DFT results

Sn4O(PO4)2 (P-1) was studied in r²SCAN, where its nearest-neighbour bond length d(P–O) equals 1.51 Å and its nearest-neighbour bond length d(Sn–O) equals 2.06 Å.
YAuSnSeS2 (Cmcm) was studied in r2SCAN+rVV10, where its nearest-neighbour bond length d(Au–S) equals 2.35 Å, its nearest-neighbour bond length d(Y–S) equals 2.76 Å, its nearest-neighbour bond length d(Y–Se) equals 2.77 Å and its nearest-neighbour bond length d(Sn–Se) equals 2.78 Å.
Within r²SCAN, Bi$_{3}$O$_{4}$At (P4/mmm) is found to have a nearest-neighbour bond length d(Bi–O) of 2.26 Å and a nearest-neighbour bond length d(Bi–At) of 3.73 Å.
n = 2 Ruddlesden–Popper Ba$_{3}$Hf$_{2}$S$_{7}$ was studied in r2SCAN+rVV10, where its nearest-neighbour bond length d(Hf–S) equals 2.48 Å and its nearest-neighbour bond length d(Ba–S) equals 3.09 Å.
Sr$_{3}$AlSn$_{2}$ (Pnma) was studied in r²SCAN, where its nearest-neighbour bond length d(Al–Sn) equals 2.76 Å, its nearest-neighbour bond length d(Sr–Al) equals 3.27 Å and its nearest-neighbour bond length d(Sr–Sn) equals 3.39 Å.
Sr$_{2}$Pt$_{4}$InAl$_{3}$ (P$\bar{4}$m2) was studied in r²SCAN, where its nearest-neighbour bond length d(Pt–Al) equals 2.50 Å, its nearest-neighbour bond length d(Pt–In) equals 2.67 Å and its nearest-neighbour bond length d(Sr–Pt) equals 3.32 Å.
Rh2SnBi (P21/c) was studied in r²SCAN, where its nearest-neighbour bond length d(Rh–Sn) equals 2.64 Å and its nearest-neighbour bond length d(Rh–Bi) equals 2.68 Å.
Within r²SCAN, Sr$_{2}$Pd$_{4}$CuSi$_{3}$ (P$\bar{4}$m2) is found to have a nearest-neighbour bond length d(Pd–Si) of 2.46 Å, a nearest-neighbour bond length d(Pd–Cu) of 2.52 Å and a nearest-neighbour bond length d(Sr–Cu) of 3.24 Å.
Within r2SCAN+rVV10, C$_{16}$H$_{16}$F$_{3}$NO$_{4}$ (P$\bar{1}$) is found to have a nearest-neighbour bond length d(C–H) of 1.08 Å, a nearest-neighbour bond length d(C–O) of 1.21 Å, a nearest-neighbour bond length d(C–F) of 1.34 Å, a nearest-neighbour bond length d(C–N) of 1.37 Å and a NN C–C separation of 1.38 Å.
Within r²SCAN, Na$_{3}$ReF$_{8}$ (I4/mmm) is found to have a nearest-neighbour bond length d(Re–F) of 2.01 Å and a nearest-neighbour bond length d(Na–F) of 2.35 Å.
Within r²SCAN, La$_{8}$CO$_{4}$N$_{3}$ (R$\bar{3}$m) is found to have a nearest-neighbour bond length d(La–N) of 2.60 Å, a nearest-neighbour bond length d(La–C) of 2.62 Å and a nearest-neighbour bond length d(La–O) of 2.64 Å.
NaLiFe$_{2}$P$_{2}$ (P4mm) was studied in r²SCAN, where its nearest-neighbour bond length d(Fe–P) equals 2.32 Å, its nearest-neighbour bond length d(Na–P) equals 2.80 Å and its nearest-neighbour bond length d(Li–P) equals 2.81 Å.
Within r²SCAN, GdYCF2 (P3m1) is found to have a nearest-neighbour bond length d(Y–F) of 2.37 Å, a nearest-neighbour bond length d(Gd–F) of 2.43 Å and a nearest-neighbour bond length d(Gd–C) of 2.53 Å.
Pa$_{6}$P$_{2}$Te$_{3}$S (C2/m) was studied in r2SCAN+rVV10, where its nearest-neighbour bond length d(Pa–S) equals 2.72 Å, its nearest-neighbour bond length d(Pa–P) equals 2.73 Å and its nearest-neighbour bond length d(Pa–Te) equals 3.13 Å.
Within r²SCAN, Rb$_{5}$Hg$_{19}$ (I4/m) is found to have a NN Hg–Hg separation of 2.99 Å and a nearest-neighbour bond length d(Rb–Hg) of 3.68 Å.
Within r²SCAN, Ac5TlAl5 (P-6m2) is found to have a NN Al–Al separation of 2.78 Å, a nearest-neighbour bond length d(Ac–Al) of 3.28 Å and a nearest-neighbour bond length d(Ac–Tl) of 3.39 Å.
Na2Yb(CO3)2F (C2/c) was studied in r²SCAN, where its nearest-neighbour bond length d(C–O) equals 1.26 Å, its nearest-neighbour bond length d(Yb–O) equals 2.21 Å, its nearest-neighbour bond length d(Yb–F) equals 2.22 Å and its nearest-neighbour bond length d(Na–O) equals 2.24 Å.
Within r2SCAN+U, LiMoP2O7 (P21) is found to have a nearest-neighbour bond length d(P–O) of 1.51 Å, a nearest-neighbour bond length d(Li–O) of 1.96 Å and a nearest-neighbour bond length d(Mo–O) of 2.09 Å.
C$_{13}$H$_{13}$ClN$_{2}$OS (P$\bar{1}$) was studied in r2SCAN+rVV10, where its nearest-neighbour bond length d(H–N) equals 1.02 Å, its nearest-neighbour bond length d(C–H) equals 1.08 Å, its nearest-neighbour bond length d(C–O) equals 1.24 Å, its nearest-neighbour bond length d(C–N) equals 1.33 Å, its NN C–C separation equals 1.37 Å and its nearest-neighbour bond length d(C–S) equals 1.68 Å.
Within r²SCAN, Co$_{2}$PdSe$_{4}$ (C2/m) is found to have a nearest-neighbour bond length d(Co–Se) of 2.35 Å and a nearest-neighbour bond length d(Pd–Se) of 2.59 Å.
Within r2SCAN+rVV10, C$_{13}$H$_{10}$IN$_{3}$O$_{7}$ (P$\bar{1}$) is found to have a nearest-neighbour bond length d(C–I) of 2.10 Å.
Within r²SCAN, Pt2ZrIn (Pmmn) is found to have a nearest-neighbour bond length d(Pt–In) of 2.83 Å and a nearest-neighbour bond length d(Pt–Zr) of 2.86 Å.
Within r2SCAN+rVV10, C13H9N3O (Cc) is found to have a nearest-neighbour bond length d(H–O) of 0.99 Å, a nearest-neighbour bond length d(C–H) of 1.08 Å, a nearest-neighbour bond length d(C–N) of 1.16 Å, a NN N–N separation of 1.27 Å, a nearest-neighbour bond length d(C–O) of 1.34 Å and a NN C–C separation of 1.37 Å.
Within r²SCAN, CrRhIr6 (P4/mmm) is found to have a nearest-neighbour bond length d(Cr–Ir) of 2.69 Å, a NN Ir–Ir separation of 2.69 Å and a nearest-neighbour bond length d(Rh–Ir) of 2.70 Å.